First-principles data

orthorhombic iridium monosilicide (Pnma, orthorhombic), P_{i} diffusion, minimum-energy state with P replacing and expelling an Si atom, at the highest saddle for diffusion within the (001) plane, 1 Si and 4 Ir around P, displaced host Si / r2SCAN meta-GGA / lower local-mode energy ħω_⊥ of phosphorus transverse to the path (frozen host) 40 meV / upper local-mode energy ħω_⊥ of phosphorus transverse to the path (frozen host) 65 meV
orthorhombic dinickel silicide (Pnma, orthorhombic), P bound to the Ni vacancy, lowest-energy Ni site, P coordinated by 8 Ni, one Si atom moved from its own sublattice to the Ni sublattice / r2SCAN meta-GGA / P vibrational energy ħω (lowest of three modes, frozen host lattice) 33 meV / second-lowest of the three local vibrational mode energies of P (host atoms fixed) 44 meV / ħω_max of the three P modes (fixed host) 48 meV